DFT results

- Sm2Cu2Cd (P4/mbm): PBEsol line resistivity at 8 nm linewidth and 300 K (square cross-section) 55.6 micro-ohm cm